First-principles data

Compound  Space group  Theory  Result
CaLaPt2In4  No. 38  r2SCAN  interband contribution to ε2 at 3 eV 12; interband contribution to ε2 at 5 eV 6.7
La3Pt4Zn2  No. 12  r2SCAN  interband contribution to ε2 at 0.5 eV 62; interband contribution to ε2 at 0.75 eV 44; interband contribution to ε2 at 1 eV 33; interband contribution to ε2 at 1.25 eV 27; interband contribution to ε2 at 1.5 eV 22; interband contribution to ε2 at 2 eV 13